Computed values

When Fm-3m KF(100) on Fm-3m MgO(100) is calculated with r2SCAN+rVV10 with HSE06 band edges, the valence band step from MgO to KF is -2.85 eV and the conduction band step from MgO to KF is -1.14 eV.